DFT results

Sr4N2HBr [R-3m] / LAK / average electron effective mass 0.82 m_e
AlSeCl7 [P1] / rev-vdW-DF2 (remark: doubtful) / average electron effective mass 4.43 m_e
trippkeite (copper(II) metaarsenite), +0.75% (110) biaxial strain / rev-vdW-DF2 (remark: doubtful) / average electron effective mass 2.32 m_e
Be3Mg3SeTe5 [P3m1] / SCAN+rVV10 / average electron effective mass 0.42 m_e
C6H8I2N2Ni [P2/c] / LDA / average electron effective mass 1.85 m_e
Pb2CPNIBr [Pm] / PBEsol (remark: doubtful) / average electron effective mass 0.64 m_e
Ga3Al5PAs7 [Pm], lattice parameters set to In3Al5PAs7 values / PBEsol / average electron effective mass 0.06 m_e
C6Cl8O4 [P-1], under 3 GPa / r2SCAN+D4 (remark: doubtful) / average electron effective mass 5.29 m_e
Sc2S2Te [Immm] / HSE06 / average electron effective mass 0.62 m_e
lead indium niobate [Fm-3m] / r²SCAN / average electron effective mass 0.29 m_e
C2H7N3S2 [P-1] / r²SCAN / average electron effective mass 1.65 m_e
fcc argon, under 4 GPa / rVV10 / average electron effective mass 0.46 m_e [measured: Ar (solid, Fm-3m) at ambient pressure: electron mass 0.5 m_e (from Wannier series of Xe impurity, impurity exciton spectra)]